Task: estimate the PET-OMAD-S (machine-learned potential) result for Ge3Si3N8 (R3, rhombohedral).
Answer: heat of formation -0.65 eV atom⁻¹